{"formula": "tetragonal Cu2HgI4", "sg": "P-42m, #111", "xc": "DFT-PBEsol", "incompressibility [GPa]": 23}
{"formula": "OsPSb", "sg": "Pmn21", "xc": "PET-OMat-S+D3(BJ) (machine-learned potential)", "incompressibility [GPa]": 170}
{"formula": "L12 VRh3", "xc": "PET-OMAD-S (machine-learned potential)", "incompressibility [GPa]": 267}
{"formula": "tetragonal HfTa2Mo", "sg": "P4/mmm, #123", "xc": "PET-MAD-S 1.6 (machine-learned potential)", "incompressibility [GPa]": 141}
{"formula": "monoclinic InGaY4N6", "sg": "Cm, #8", "xc": "DFT-PBEsol", "incompressibility [GPa]": 132}
{"formula": "trigonal InSnGaF6", "sg": "P3, #143", "xc": "rVV10", "incompressibility [GPa]": 22}
{"formula": "orthorhombic Zn3Al", "sg": "Cmmm, #65", "xc": "vdW-DF-cx", "incompressibility [GPa]": 81}
{"formula": "hexagonal BaPdO3", "sg": "P6322, #182", "xc": "DFT-PBEsol", "incompressibility [GPa]": 92}
{"formula": "Hf2V3Co", "sg": "R-3m", "xc": "DFT-PBEsol", "incompressibility [GPa]": 178}
{"formula": "orthorhombic Na2TiO3", "sg": "Imm2, #44", "xc": "PET-MAD-S 1.6 (machine-learned potential)", "incompressibility [GPa]": 67}
{"formula": "K2Bi2O5", "sg": "P1", "xc": "DFT-PBEsol", "incompressibility [GPa]": 26}
{"formula": "tetragonal LiLu2AuO2Te2", "sg": "P-4m2, #115", "xc": "DFT-PBEsol", "incompressibility [GPa]": 78}